According to r²SCAN+rVV10, tetragonal Mg3InTe4 (space group I-42m) has an interband ε_2 at 0.5 eV of 0.00, an interband ε_2 at 0.75 eV of 0.00, an interband ε_2 at 1 eV of 0.00, an interband ε_2 at 1.25 eV of 0.17, an interband ε_2 at 1.5 eV of 1.6 and an interband ε_2 at 2 eV of 1.8.

According to DFT-r2SCAN, Ti6Sn2S (space group P-62m) has an interband ε_2 at 0.5 eV of 52, an interband ε_2 at 0.75 eV of 52, an interband ε_2 at 1 eV of 39, an interband ε_2 at 1.25 eV of 29, an interband ε_2 at 1.5 eV of 32 and an interband ε_2 at 2 eV of 19.